1. Ga2Mn2Sm (I4/mmm, No. 139): SevenNet-0 (machine-learned potential) (remark: not the ground state) c44 31.59 GPa, ν_VRH 0.396
2. Bi5AlY4 (I4/m, No. 87): PET-OMAD-S (machine-learned potential) c44 14.16 GPa, ν_VRH 0.293, polycrystalline longitudinal sound velocity 3.347 km s⁻¹, shear sound speed (polycrystalline) 1.811 km s⁻¹, Debye temperature (elastic) 194.3 K
3. Ag3Ir4W (I4/mmm, No. 139): PET-OMat-S (machine-learned potential) c44 88.29 GPa, ν_VRH 0.321, polycrystalline longitudinal sound velocity 4.250 km s⁻¹, shear sound speed (polycrystalline) 2.183 km s⁻¹, Debye temperature (elastic) 290.4 K
4. AlRu2Y3 (P4/mmm, No. 123): PET-OMat-S (machine-learned potential) c44 35.97 GPa, ν_VRH 0.315, polycrystalline longitudinal sound velocity 4.505 km s⁻¹, shear sound speed (polycrystalline) 2.343 km s⁻¹, Debye temperature (elastic) 282.4 K
5. LaLiIn5 (P4/mmm): SevenNet-0 (machine-learned potential) c44 18.72 GPa, ν_VRH 0.319, polycrystalline longitudinal sound velocity 3.130 km s⁻¹, shear sound speed (polycrystalline) 1.613 km s⁻¹, Debye temperature (elastic) 182.4 K
6. Hf6CO2 (P-31m, No. 162): DFT-r2SCAN c44 74.26 GPa, ν_VRH 0.296, polycrystalline longitudinal sound velocity 4.706 km s⁻¹, shear sound speed (polycrystalline) 2.531 km s⁻¹, Debye temperature (elastic) 337.0 K
7. Al8Fe4Ti (I4/mmm, No. 139), P = 5 GPa: MACE-MPA-0 (machine-learned potential) c44 74.27 GPa, ν_VRH 0.250, polycrystalline longitudinal sound velocity 7.677 km s⁻¹, shear sound speed (polycrystalline) 4.432 km s⁻¹, Debye temperature (elastic) 618.0 K
8. Sn2GeSeTe2 (P3m1, No. 156): PET-MAD-S 1.6 (machine-learned potential) c44 27.11 GPa, ν_VRH 0.230, polycrystalline longitudinal sound velocity 2.961 km s⁻¹, shear sound speed (polycrystalline) 1.753 km s⁻¹, Debye temperature (elastic) 186.6 K
9. Sr8RuPtO12 (R-3): MACE-MPA-0 (machine-learned potential) c44 44.15 GPa, ν_VRH 0.292, polycrystalline longitudinal sound velocity 5.091 km s⁻¹, shear sound speed (polycrystalline) 2.761 km s⁻¹, Debye temperature (elastic) 369.4 K
10. Co4IrZr (F-43m, No. 216): DFT-r2SCAN c44 83.28 GPa, largest local spin magnetic moment μ_spin 1.866 μB, orbital moment of the most magnetic element 0.066 μB, ν_VRH 0.332, polycrystalline longitudinal sound velocity 5.399 km s⁻¹, shear sound speed (polycrystalline) 2.707 km s⁻¹
11. Ti3Mo5 (P4/mmm), on the lattice of Ti3Co5: PET-OMat-S (machine-learned potential) c44 67.03 GPa, ν_VRH 0.404, polycrystalline longitudinal sound velocity 7.532 km s⁻¹, shear sound speed (polycrystalline) 3.027 km s⁻¹, Debye temperature (elastic) 438.0 K
12. TlAlW2O8 (P-3m1): MACE-MPA-0 (machine-learned potential) c44 17.75 GPa, ν_VRH 0.206, polycrystalline longitudinal sound velocity 3.486 km s⁻¹, shear sound speed (polycrystalline) 2.122 km s⁻¹, Debye temperature (elastic) 268.5 K
13. Pd5Ir3 (P4/mmm, No. 123): SevenNet-l3i5 (machine-learned potential) c44 86.16 GPa, ν_VRH 0.358, polycrystalline longitudinal sound velocity 4.514 km s⁻¹, shear sound speed (polycrystalline) 2.123 km s⁻¹, Debye temperature (elastic) 288.0 K
14. KIn3Sb2Te2 (P-4m2): PET-MAD-S 1.6 (machine-learned potential) (remark: doubtful: the cell is unstable against strain in DFT) c44 11.63 GPa, ν_VRH 0.316, polycrystalline longitudinal sound velocity 3.143 km s⁻¹, shear sound speed (polycrystalline) 1.630 km s⁻¹, Debye temperature (elastic) 159.5 K
15. InZnAgPd (F-43m, No. 216): DFT-r2SCAN c44 46.51 GPa, ν_VRH 0.417
16. FeBe4Si (F-43m, No. 216): AM05 c44 157.3 GPa, ν_VRH 0.145, polycrystalline longitudinal sound velocity 10.05 km s⁻¹, shear sound speed (polycrystalline) 6.477 km s⁻¹, Debye temperature (elastic) 1051 K